First-principles data

MgZnHgTe3 (Imm2), -2% biaxial strain in the (001) plane by SCAN -> calculated band-gap energy 0.8 eV
Pb4SSeTe2 (P2/m), +5.4% shear strain between [100] and [010] by PW91 -> calculated band-gap energy 0.4 eV
trigonal AsBGaN (P3m1, trigonal), at the lattice parameters of AlBNAs by DFT-LDA -> calculated band-gap energy 0.0 eV
MgO (Fm-3m) by GGA-PBE -> calculated band-gap energy 4.9 eV; vs expt.: band gap = 8.0 eV (probably optical gap)
rhombohedral LaAlO3 (R-3c) by HSE06@PBE -> calculated band-gap energy 5.8 eV; vs expt.: band gap = 5.6 eV (perovskite)
tetragonal BaCaMn2O6 (P4/mmm, tetragonal), +1% biaxial strain parallel to (001) by GGA-PBE (remark: not the ground state) -> calculated band-gap energy 0.0 eV
Sb2OSe2 (P4/nmm), -3% uniaxial strain along [100] by B3LYP -> calculated band-gap energy 0.0 eV
monoclinic PtS4Zr (P2/m, monoclinic), -4.5% biaxial strain parallel to (100), zero out-of-plane strain by PBE+D3(BJ) -> calculated band-gap energy 0.2 eV